Simulation summary

When thermal atomic layer deposition of Ru on Ru(10-15) using Ru(EtCp)2 and HCOOH (doses: 10 Pa for 2 s then 100 Pa for 10 s, with 5 s purges) is calculated with a mean-field microkinetic model on optB88-vdW//rev-vdW-DF2 (worse than guessing on published processes) (remark: this model missed its lab check; every site acts as a step edge in the model; the precursor already loosens a ligand as it lands; the model has no sink for the precursor's carbon, so any that stays limits growth; no growth of Ru, with solid C favoured; that may be false, as this functional puts deposition too far uphill), the net Ru growth per cycle at 200 °C is 0.00 atoms/nm² and the net Ru growth per cycle at 300 °C is 0.00 atoms/nm².